Calculated properties

| Compound | Space group | System | Theory | Remark | Result |
|---|---|---|---|---|---|
| (0 1 0) Ba6PN2 surface | C2/m | 6.2 Å film | r2SCAN | - | density of states within about 0.2 eV of the Fermi energy 0.449 states/eV per atom |
| VRh2 | - | film with its surfaces parallel to the (100) planes, about 10 Å thick, with Pt for the outermost Rh | AM05 | - | density of states within about 0.2 eV of the Fermi energy 1.030 states/eV per atom |
| (0 0 1) CrPd4 surface | I4/m | 3.9 Å film | PBEsol | not the ground state | density of states within about 0.2 eV of the Fermi energy 1.257 states/eV per atom; degree of spin polarisation around E_F 63.89 %; maximum spin magnetic moment on a single atom 3.006 μB |
| Cu3Sn | P63/mmc | (10-10) surface, 4.8 Å film | HSE06 | doubtful | density of states within about 0.2 eV of the Fermi energy 0.298 states/eV per atom |
| IrGa2 | P-62m | (10-10) surface, 12.3 Å film | HSE06 | - | density of states within about 0.2 eV of the Fermi energy 0.328 states/eV per atom |
| HfTi2Te6 | P-31m | free-standing 2D crystal, 2 layers | rev-vdW-DF2 | - | density of states within about 0.2 eV of the Fermi energy 0.438 states/eV per atom |
| (0 1 0) CoPdNi3 surface | Cm | 5.1 Å film | HSE06 | doubtful: the cells may be in different spin or electronic states, so their differences needn't come from the stated change | density of states within about 0.2 eV of the Fermi energy 0.229 states/eV per atom; degree of spin polarisation around E_F 11.76 %; maximum spin magnetic moment on a single atom 2.387 μB |
| (1 0 0) ScHfSn surface | P4/nmm | 6.3 Å film | HSE06 | - | density of states within about 0.2 eV of the Fermi energy 0.744 states/eV per atom |